Simulation summary

formula  symmetry  case  functional  remark  result
single Ru adatom at a square-microfaceted A step of Ru(0001) whose edge has In in every third site  -  -  transition-state theory on PBEsol  the same calculation in r2SCAN+rVV10 missed its lab check on barriers; the adatom is metastable, as it's lower once it enters or rearranges the surface; the added element's arrangement is assumed  terrace diffusion hop rate per path at 25 °C 0.0059 s⁻¹; terrace diffusion hop rate per path at 100 °C 5.4 s⁻¹; terrace diffusion hop rate per path at 250 °C 13000 s⁻¹; terrace diffusion hop rate per path at 400 °C 970000 s⁻¹
GaN(10-10) with Ga-NH2 and N-H surface groups, one on each top Ga and N atom  -  reaction N-H* + GaMe3 → N-GaMe2* + CH4 (first ligand exchange), 0.99 nm² simulation cell  HSE06-D3(BJ)//r2SCAN+rVV10  r2SCAN+rVV10 missed its lab check on barriers; a higher saddle may lie on the way  transition-state energy relative to the adsorbed state 1.49 eV; relative energy of the transition state (zero = separated reactants) 0.28 eV; energy barrier of the reverse surface reaction, from adsorbed products 1.89 eV; overall activation energy, largest rise from any state to a later one, with desorption included 1.49 eV
O_i in a-In-Ga-Zn-O (In:Ga:Zn = 3:1:2)  -  local structure when q = 0: peroxide unit, one O bound to Ga/In at 1.89/2.25 Å, the other to In/In at 2.29/2.31 Å  hybrid DFT (HSE06)  a learned potential made the glass; not checked against measurements, and a related check on crystals missed; a single hole may be bound too weakly; one site in one model; a lower form of another sort isn't counted  (0/-1) defect level below the bottom of the conduction band -0.20 eV; (-1/-2) defect level below the bottom of the conduction band 1.67 eV; (0/-1) defect level above the top of the valence band 2.35 eV; (-1/-2) defect level above the top of the valence band 0.48 eV
single NH3 molecule on suspended single-layer h-BN containing a one-ring, six-atom vacancy with 6 singly H-terminated edge atoms  -  -  rev-vdW-DF2 on r2SCAN+rVV10 geometries  r2SCAN+rVV10 missed its lab check on the few such cases measured; the gas bonds to the opening on its way, and may stay there; the molecule can also react with the sheet; partly strain, at r2SCAN+rVV10's lattice constant  saddle-point energy for passage through the sheet, referenced to the gas phase 1.14 eV; ΔE‡ for passage through the sheet from the physisorption well 1.36 eV
SiC  F-43m  As on Si's site at the antiphase boundary on (110), after in-plane rigid-body translation from the ideal configuration, in the +1 charge state  DFT (r2SCAN)  -  nearest-neighbour distance of As at the site closest to the fault plane 1.916 Å; nearest-neighbor distance of As far from the fault 1.929 Å
a-InGaZnO4 surface, OH coverage 6.9 nm⁻²  -  reaction O-H* + O-SiMe2(NMe2)* → (O)2SiMe2* + HNMe2 (later ligand exchange; following O-H* + SiMe2(NMe2)2 → O-SiMe2(NMe2)* + HNMe2; the grafted Si is bonded to one O of the surface), 1.16 nm² simulation cell  HSE06-D3(BJ)//r2SCAN+rVV10  not checked against measurements; may be largely strain; one patch of a glass that a learned potential made; other bonds change too  reaction energy including product desorption 1.12 eV; reaction energy with products still adsorbed 0.80 eV; energy required to desorb the gaseous product 0.32 eV
bare Mo(110)  -  inhibitor layer of octylphosphonic acid (bound by OctPO3H2 → PC8H18O3* + ½ H2), 1.54 nm² cell  optB88-vdW//r2SCAN+rVV10  r2SCAN+rVV10 missed its lab check on layers' densities and losses  stepwise reaction energy per added molecule for a coverage increase from 0 to 0.7 molecules/nm² -3.41 eV; stepwise reaction energy per added molecule for a coverage increase from 0.7 to 1.3 molecules/nm² -3.49 eV; stepwise reaction energy per added molecule for a coverage increase from 1.3 to 2 molecules/nm² -3.23 eV; stepwise reaction energy per added molecule for a coverage increase from 2 to 2.6 molecules/nm² -3.29 eV; stepwise reaction energy per added molecule for a coverage increase from 2.6 to 3.3 molecules/nm² -3.68 eV; stepwise reaction energy per added molecule for a coverage increase from 3.3 to 3.9 molecules/nm² -4.12 eV
clean (110) surface of tungsten  -  reaction [S]* + Hf(NMe2)4 → NMe2* + [S]Hf(NMe2)3* (Hf(NMe2)4 = tetrakis(dimethylamido)hafnium) at a full inhibitor layer of benzenethiol (bound by PhSH → C6H5* + S* + ½ H2; 2.0 per nm²), 1.48 nm² periodic slab model  rev-vdW-DF2//r2SCAN+rVV10  not checked against measurements; an unconfirmed saddle  ΔE_TS (vs. separated reactants) 0.95 eV; ΔE‡ (from the adsorbed state) 1.81 eV
IrAl  Pm-3m  randomly placed Al atoms on Ir sites, 6.1 defects per 100 lattice sites, i.e. 12% of the Ir sublattice  DFT (PBEsol)  -  N(E_F) 0.30 states/(eV atom)
[B(C2H4NO2)(OH)3]⁻ in aqueous solution  -  tetrahedral, singlet, ligand bound by 1 amine N; ligand, in any protonation state: glycinate  ωB97M-V/SMD//B3LYP-D4 with no outer waters  -  HOMO level -9.830 eV; LUMO energy level (E_LUMO, potentially a diffuse state) 0.810 eV; continuum solvation free energy ΔG_solv -335.4 kJ/mol; electric dipole moment μ (centre-of-mass origin) 11.83 D
low quartz (SiO2)  -  complex of Ge replacing Si and a missing O atom, charge -1, spin 1/2, about C1 symmetry, nucleus: Si with 3 O at 1.64 to 1.66 Å and 1 Ge at 2.62 Å, 2.62 Å from the atom with the most spin  PBEsol on HSE06 geometries  a lower, rearranged state exists  ∫(ρ↑ − ρ↓) dV over the atom's Voronoi cell 0.325 electrons
the aqueous oxidation of the Si-Si bond of SiH(SiH3)2-SiH3 (a cluster model of silicon) by H2O2  -  3 further explicit waters, etchant at 1 mol/L, multistep oxidation  ωB97M-V/SMD//B3LYP-D4  this method missed its lab check  ΔG of the reactant complex vs. separated reactants (25 °C) 27.0 kJ/mol; G_rel (intermediate, scissile bond intact, 25 °C, zero at separated reactants) 103.6 kJ/mol; Gibbs free energy change from the separate reactants to transition state 2 (Si–O bond formation, Si–Si and O–O bond rupture, H transfer) at 25 °C 132.2 kJ/mol; G_rel of the product complex (25 °C, reference: infinitely separated reactants) -451.0 kJ/mol
a 2-atom Pt cluster on TiN(111), with a full layer of F in the places of the next N  -  lowest form found, including any reaction with the surface  DFT (PBEsol)  the same calculation in r2SCAN+rVV10 missed its lab check; may include a change of the surface itself; it reacts with the surface, and a lower structure may well be missing; an idealized termination  energy gain per atom on clustering of isolated adatoms (positive if clustering is favourable) 0.74 eV; per-atom energy with the bulk metal as zero 1.91 eV
β-Ga2O3  C2/m  Sb replacing Ga, octahedral Ga position, charge q = 0, isotropic average  r2SCAN + T-matrix and Boltzmann transport  this method missed its lab check  κ_L at room temperature with 1 × 10¹⁷ defects/cm³ 18.7 W/mK; k_L (300 K, defect conc. 1e18 cm⁻³) 18.6 W/mK; lattice thermal conductivity at room temperature for a defect concentration of 1 × 10¹⁹ cm⁻³ 17.7 W/mK; lattice thermal conductivity κ_L (300 K, 1e20 defects/cm³) 13.5 W/mK; κ_lat(300 K) at a defect concentration of 1×10²¹ cm⁻³ 6.45 W/mK
reaction ScCl3(PH3)(g) + e⁻ → ScCl3⁻(g) + PH3(g)  -  -  PBE0-D3(BJ)//ωB97X-D3(BJ)  not checked against measurements  minimum energy thermochemically required for the reaction at 0 K -0.91 eV
second transition state in the aqueous cleavage of the Ge-Ge bond of GeH2(GeH3)-GeH3 (a cluster model of germanium) by OH⁻  -  3 further explicit waters, etchant at 1 mol/L, direct path with no adduct; at this point: H transfer  B3LYP-D4/C-PCM  -  Ge–Ge distance to the leaving group 4.170 Å; magnitude of the imaginary wavenumber 1294 cm⁻¹
clean (100) surface of silicon with p(2×2) ordering of buckled dimers  -  Si atom (in F3Si; bonded to 3 F, and to Si of the surface) of reacted SiF4 (split into F3Si (on Si) and F (on Si)), 0.85 nm⁻² coverage  HSE06 ΔSCF on r2SCAN+rVV10 geometries  not checked against measurements; other products may be lower  Si 2p3/2 chemical shift referenced to the silicon atom bonded to 4 F in the free SiF4 molecule -3.97 eV
AlN  P63mc  wurtzite structure, in shear on (10-11) along [-12-10], other stresses relaxed  DFT (r2SCAN)  -  change in volume when sheared to 21% strain -1.6 %; change in volume when sheared to 24.5% strain -2.5 %; change in volume when sheared to 26.2% strain -3.1 %; change in volume when sheared to 28% strain -4.1 %
iPrOH adsorbed on β-Si3N4(0001) with 6.0 NH2 and 6.0 NH per nm²  -  non-dissociative adsorption, θ = 0.67 nm⁻²  r2SCAN+rVV10  -  adsorbate net charge from Bader analysis -0.05 e; ΔE_vac on adsorption 0.37 eV
the aqueous reaction SiF(SiH3)3 + H3PO4 → HF + Si(SiH3)3(OP(O)(OH)2)  -  undissociated molecules at 1 mol/L in pure water, no explicit solvent  LC-ωPBE-D3(BJ)/SMD//B3LYP-D4  checked against only a few measurements; the continuum hydrates HF too weakly  Gibbs free energy change for the reaction at 25 °C 25.6 kJ/mol
B2 IrGa  -  -  PBEsol + Boltzmann transport with electron-phonon scattering  the same calculation in r2SCAN missed its lab check on Hall coefficients for a constant mean free path  ordinary low-field Hall coefficient R_H at 295 K (negative for electrons) 1.20 ×10⁻¹⁰ m³/C; phonon-limited Hall mobility μ_H at 295 K 12 cm² V⁻¹ s⁻¹
homogeneous gas-phase protolytic reaction between RhCl(CO)2 and N2H4 producing Rh(NH2NH)(CO)2 and HCl  -  -  ωB97M-V//ωB97X-D3(BJ)  this method missed its lab check on transition metals' reaction enthalpies  enthalpy change of the reaction at 298 K -4.6 kJ/mol; Gibbs free energy change for the reaction at 100 °C and 1 bar 6.1 kJ/mol; Gibbs free energy change for the reaction at 200 °C and 1 bar 8.7 kJ/mol; Gibbs free energy change for the reaction at 300 °C and 1 bar 11.2 kJ/mol; Gibbs free energy change for the reaction at 400 °C and 1 bar 13.5 kJ/mol
amorphous In-Ga-Zn oxide (In:Ga:Zn = 1:3:2)  -  Zn atom (bonded to 4 O; 3.89 Å from the defect) at an O vacancy (charge 0; the missing O was bonded to 2 Ga and 1 Zn; nearest metals Ga at 1.6 Å, Ga at 1.7 Å, Zn at 1.8 Å, Ga at 3.7 Å and Zn at 3.9 Å)  DFT (r2SCAN)  such values missed their lab check; a learned potential made the glass  ⁶⁷Zn quadrupole coupling constant (C_Q) -13.2 MHz; asymmetry parameter η of the electric field gradient tensor 0.65
amorphous HfO2 with 6.7×10¹⁴ OH/cm²  -  reaction AcOH → OAc* + H* (by O-H scission; AcOH = acetic acid), 1.19 nm² periodic slab model  rev-vdW-DF2//r2SCAN+rVV10  not checked against measurements; one patch of a glass that a learned potential made; other bonds change too  ΔE_rxn (separated reactants → adsorbed products) -1.30 eV